First-principles data

We ran DFT (PBEsol) on Hf3ZrNb2C3N3 (Pm) and found that its density of states within about 0.4 eV of the Fermi level is 0.262 states/eV per atom and its energy of mixing from Hf4Nb2C3N3 and Zr4Nb2C3N3 in the Pm structure is 1.445 meV/atom. We ran r2SCAN+D3(BJ) on Cd substituting for Ti in α-TiCl3 (R-3) (12.5% Cd) (remark: doubtful: the average over energy may be far from the value at the Fermi level itself, and can even change the other way) and found that its density of states within about 0.4 eV of the Fermi level is 0.305 states/eV per atom and its spin polarisation near the Fermi level is 98.94 %.